Crystal; Symmetry; System; measured; Method; Remark; Result
Al2InP3(0 1 0) surface; No. 9; 5.9 Å slab; -; HSE06 hybrid DFT; -; computed band gap 1.32 eV
pyrite-type palladium pernitride; -; hydrogen at the nitrogen position (H_N), 1 out of 32; -; DFT (PBEsol); doubtful; substitution energy 0.73 eV
Au3In3Pd2; No. 157; nickel at the gold position (Ni_Au), 1 out of 9; -; r2SCAN+SOC; -; density of states within about 0.4 eV of the Fermi level 0.277 states/eV per atom
CaSn4Se6; Cmm2; (100) surface, 8.7 Å film; -; PBEsol+D3; doubtful: it includes the strain energy of another functional's geometry; surface energy 0.48 J/m2
Ca2ZrSnN4; P2/m; neutral Ca interstitial, 32-atom cell; -; HSE06 hybrid DFT; -; "computed widest gap near the Fermi level 1.856 eV; computed gap between filled and empty levels 0.157 eV"
Ag4CaZn2(1 0 0) surface; No. 139; 10.4 Å slab; -; vdW-DF-cx; doubtful: it includes the strain energy of another functional's geometry; surface energy 1.44 J/m2
Al2C2Ta3Zr; No. 156; -; -; HSE06 hybrid DFT; -; density of states within about 0.4 eV of the Fermi level 0.265 states/eV per atom
minium (red lead); -; -; band gap 2.14 eV (red lead); PBE0-1/3; -; "computed widest gap near the Fermi level 3.386 eV; computed gap between filled and empty levels 3.386 eV"
V2MoAu; P4/mmm; (110) surface, 4.4 Å film; -; r2SCAN meta-GGA; -; "mean distance to the nearest neighbour 2.432 Å; distance between the film's outermost nuclei 2.565 Å; shortest distance between two atoms 2.343 Å"
Mg2Au3Bi; P4/mmm; (110) surface, 7.1 Å film; -; HSE12s; doubtful: it includes the strain energy of another functional's geometry; surface energy 0.63 J/m2
BaCaO4Sr2; No. 123; -; -; SCAN+rVV10; -; hole mass (harmonic mean over directions) 0.840 m_e
N2OZr6(0 0 1) surface; No. 58; 4.9 Å slab; -; r2SCAN meta-GGA; -; "mean distance to the nearest neighbour 2.118 Å; distance between the film's outermost nuclei 3.200 Å; shortest distance between two atoms 2.054 Å"